crystal	space group	case	theory	remark	result
(111)-oriented cubic CdF₂ surface	-	15.8 Å thick	PBEsol	doubtful: it includes the strain energy of another functional's geometry	surface formation energy 0.44 J/m2
Ba₂NbTiO₆	No. 123	neutral O vacancy (next to 1 Nb and 1 Ti), 30-atom simulation cell, with respect to the elemental phases	vdW-DF-cx	doubtful: it includes the strain energy of another functional's geometry	formation energy 6.79 eV
(112̄0)-oriented CuPt-ordered In₀.₅Ga₀.₅P surface	-	6.1 Å thick	LDA	-	electron affinity χ 4.98 eV
Sn3Ge	P-4m2	-	PBE	-	average volume per atom 33.2 Å3/atom
Nb6AlGa	Pm-3	-	LAK	-	electronic density of states near the Fermi level (within about 0.4 eV) 1.143 states/eV per atom
(112̄0)-oriented InGaAlAs₃ surface	No. 156	8.2 Å thick	PET-OMat-S (machine-learned potential)	-	surface formation energy 0.51 J/m2
InGa₅P₆	No. 156	Ge substituting for Ga (site 3 of 5), site fraction 1/15	PBEsol	doubtful	total spin magnetic moment of the cell 0.247 μ_B; max. atomic spin moment m_s 0.034 μ_B
Fe3NiSi2	Amm2	-	PBEsol	-	net magnetic moment μ 0.80 μB/atom
InGaS2	P63mc	-	SevenNet-0+D3(BJ) (machine-learned potential)	-	bulk modulus 33 GPa
(100)-oriented AgCuAu₂Sn₂ surface	No. 71	4.1 Å thick	PET-MAD-S 1.6 (machine-learned potential)	-	surface formation energy 0.70 J/m2
SnPtS2Se2	C2/m	sheet, 1 layer	r2SCAN+rVV10+SOC	-	ionisation energy 5.76 eV
Nb2WTaMo	Amm2	-	r2SCAN	-	calculated energy band gap 0.00 eV
Ta2F	Fmmm	neutral Ta vacancy, 36-atom cell, Ta-rich	PBEsol	-	formation energy 1.52 eV
Ru₃Pt	No. 44	neutral Pt vacancy, Ru-rich limit, 36-atom supercell	PBEsol	-	formation energy 2.51 eV
Ti8C5	R-3m	Sc substituting for Ti (3-fold site), 1 in 16	PBE	-	lattice parameter a 6.163 Å; lattice parameter c 14.94 Å; average distance from the impurity site to the 3 nearest atoms 2.252 Å; atomic volume change ΔΩ/Ω_0 1.381 %
(001)-oriented Zr₂TiN₃ surface	No. 71	14.1 Å thick	PBEsol	-	surface formation energy 2.90 J/m2